{"compound": "Ba₃Cr₄P₄", "space_group": "I4/mmm", "method": "r²SCAN+rVV10", "density [g/cm³]": 4.62, "energy above competing phases [meV/atom]": 42, "cohesive energy [eV/atom]": 4.08, "states at Fermi level [per eV per atom]": 0.52}
{"compound": "RbHf7N8", "space_group": "R-3m", "method": "r²SCAN", "density [g/cm³]": 11.90, "energy above competing phases [meV/atom]": 37, "cohesive energy [eV/atom]": 6.97, "states at Fermi level [per eV per atom]": 0.21}
{"compound": "NaBiTeS", "space_group": "F4̄3m", "method": "r²SCAN+rVV10", "density [g/cm³]": 5.94, "energy above competing phases [meV/atom]": 27, "cohesive energy [eV/atom]": 3.06}
{"compound": "WTe₂S₂O₁₅", "space_group": "P1̄", "method": "r²SCAN+D4", "density [g/cm³]": 4.93}
{"compound": "Cd₃In₃As₂PSe₃", "space_group": "Cm", "method": "r²SCAN", "density [g/cm³]": 5.40, "energy above competing phases [meV/atom]": 16, "cohesive energy [eV/atom]": 2.82}
{"compound": "InRe₃N₆", "space_group": "R32", "method": "r²SCAN", "density [g/cm³]": 10.57, "energy above competing phases [meV/atom]": 21, "cohesive energy [eV/atom]": 5.46}
{"compound": "Sr₇Mg₅Cd₁₂As₁₆", "space_group": "Cm", "method": "r²SCAN", "density [g/cm³]": 5.39, "energy above competing phases [meV/atom]": 18, "cohesive energy [eV/atom]": 2.81}
{"compound": "LaRuGe", "space_group": "Pnma", "method": "r²SCAN", "density [g/cm³]": 8.52, "energy above competing phases [meV/atom]": 62, "cohesive energy [eV/atom]": 5.38, "states at Fermi level [per eV per atom]": 0.65}
{"compound": "LaHgSn₂P₂", "space_group": "P3̄m1", "method": "r²SCAN", "density [g/cm³]": 6.63, "energy above competing phases [meV/atom]": 158, "cohesive energy [eV/atom]": 3.43, "states at Fermi level [per eV per atom]": 0.50}
{"compound": "Lu2Se2S", "space_group": "R-3m", "method": "rev-vdW-DF2", "density [g/cm³]": 7.07, "energy above competing phases [meV/atom]": 87}
{"compound": "Ba13Ta16O48", "space_group": "P-6m2", "method": "r²SCAN", "density [g/cm³]": 7.76, "energy above competing phases [meV/atom]": 137, "cohesive energy [eV/atom]": 6.85, "states at Fermi level [per eV per atom]": 0.23}
{"compound": "SO₃", "space_group": "R3̄c", "method": "r²SCAN+rVV10", "density [g/cm³]": 4.35, "energy above competing phases [meV/atom]": 801, "cohesive energy [eV/atom]": 3.27, "lab value": "SO3 (phase not stated): cohesive energy = 1480.8 kJ/mol (298 K); SO3 (γ, Pna21): density = 2.29 g/cm³"}
{"compound": "ordered ZnSn₀.₅Ge₀.₅N₂", "space_group": "Pmn2₁", "method": "r²SCAN+rVV10", "density [g/cm³]": 6.39, "energy above competing phases [meV/atom]": 10, "cohesive energy [eV/atom]": 4.00}
{"compound": "RbZr₅Ta₂N₈", "space_group": "R3̄m", "method": "r²SCAN", "density [g/cm³]": 8.43, "energy above competing phases [meV/atom]": 98, "cohesive energy [eV/atom]": 6.78, "states at Fermi level [per eV per atom]": 0.32}
{"compound": "HfAuGa₂", "space_group": "P4/mmm", "method": "r²SCAN", "density [g/cm³]": 12.50, "energy above competing phases [meV/atom]": 16, "cohesive energy [eV/atom]": 4.33, "states at Fermi level [per eV per atom]": 0.32}
{"compound": "Sc₄Zr₂Cu₈Be₁₂Zn₃", "space_group": "C2/m", "method": "r²SCAN", "density [g/cm³]": 5.42, "energy above competing phases [meV/atom]": 25, "cohesive energy [eV/atom]": 4.00, "states at Fermi level [per eV per atom]": 0.35}
{"compound": "Zr₂(CN₂)N₂", "space_group": "Immm", "method": "r²SCAN", "density [g/cm³]": 3.92, "energy above competing phases [meV/atom]": 21, "cohesive energy [eV/atom]": 6.71}
{"compound": "HgRh₂S₄", "space_group": "P2/m", "method": "r²SCAN", "density [g/cm³]": 6.02, "energy above competing phases [meV/atom]": 96, "cohesive energy [eV/atom]": 3.76}
{"compound": "TaVO₅", "space_group": "Pnma", "method": "r²SCAN+rVV10", "density [g/cm³]": 4.53, "energy above competing phases [meV/atom]": -11, "cohesive energy [eV/atom]": 6.76}
{"compound": "Ba₂La₂Zn₁₃", "space_group": "R3̄m", "method": "r²SCAN+rVV10", "density [g/cm³]": 6.68, "energy above competing phases [meV/atom]": 63, "cohesive energy [eV/atom]": 2.29, "states at Fermi level [per eV per atom]": 0.32}
{"compound": "Ge2Sb", "space_group": "Cmcm", "method": "r²SCAN", "density [g/cm³]": 5.37, "energy above competing phases [meV/atom]": 141, "cohesive energy [eV/atom]": 3.29, "states at Fermi level [per eV per atom]": 0.18}
{"compound": "Fe₂Pd₇", "space_group": "P3̄1m", "method": "r²SCAN", "density [g/cm³]": 10.91, "energy above competing phases [meV/atom]": 43, "cohesive energy [eV/atom]": 4.34, "states at Fermi level [per eV per atom]": 0.64}
{"compound": "Ni₂Pd", "space_group": "P2/m", "method": "r²SCAN", "density [g/cm³]": 10.10, "energy above competing phases [meV/atom]": 48, "cohesive energy [eV/atom]": 4.41, "states at Fermi level [per eV per atom]": 0.80}
{"compound": "NbSb2", "space_group": "C2/m", "method": "GGA-PBEsol", "density [g/cm³]": 8.40, "states at Fermi level [per eV per atom]": 0.15, "lab value": "density = 8.22 g/cm³ (monoclinic)"}
{"compound": "PdAl₂", "space_group": "Fm3̄m", "method": "r²SCAN", "density [g/cm³]": 5.19, "energy above competing phases [meV/atom]": 38, "cohesive energy [eV/atom]": 4.40, "states at Fermi level [per eV per atom]": 0.37}
{"compound": "Zr7W2Ge2C8", "space_group": "P63/mmc", "method": "DFT-LDA", "density [g/cm³]": 8.42, "energy above competing phases [meV/atom]": 71, "states at Fermi level [per eV per atom]": 0.21}
{"compound": "ordered SrSn₀.₅Ge₁.₅P₃O₁₂", "space_group": "Cm", "method": "r²SCANh", "density [g/cm³]": 4.09, "energy above competing phases [meV/atom]": 13}
{"compound": "Ag2TiS3", "space_group": "P31m", "method": "r²SCAN+rVV10", "density [g/cm³]": 5.08, "energy above competing phases [meV/atom]": 41, "cohesive energy [eV/atom]": 4.18}
{"compound": "MgAl4GeN6", "space_group": "P21", "method": "r²SCAN", "density [g/cm³]": 3.70, "energy above competing phases [meV/atom]": 18, "cohesive energy [eV/atom]": 5.37}
{"compound": "Ti₇N₈", "space_group": "Cmmm", "method": "r²SCAN", "density [g/cm³]": 4.98, "energy above competing phases [meV/atom]": 29, "cohesive energy [eV/atom]": 6.57, "states at Fermi level [per eV per atom]": 0.28}
{"compound": "InV3O8", "space_group": "P21/m", "method": "r²SCAN", "density [g/cm³]": 4.04, "energy above competing phases [meV/atom]": 156, "cohesive energy [eV/atom]": 5.56}
{"compound": "Sr₇Ag₂O₁₂", "space_group": "R32", "method": "r²SCAN", "density [g/cm³]": 5.28, "energy above competing phases [meV/atom]": 96, "cohesive energy [eV/atom]": 4.51}